First-principles data

crystal, space group, theory, formation energy [eV per atom]
H1 O1 Sc1 Se1, Cmc21, rev-vdW-DF2, -1.88